Calculated properties

Compound, Case, Functional, Remark, Segregation energy from the fifth atomic layer to the top atomic layer (a covered site) (negative if favourable) [eV], Segregation energy from the fifth atomic layer to the top atomic layer (a threefold site) (negative if favourable) [eV], "Segregation energy from the fifth atomic layer to the third atomic layer, negative if favourable [eV]"
H-covered AlN(000-1), "neutral Sb atom on N's site, H on three top atoms in four, 1.00 nm² cell", RPBE//r2SCAN+rVV10, r2SCAN+rVV10 missed its lab check; includes a rearrangement of the surface, -4.08, -5.47, -0.44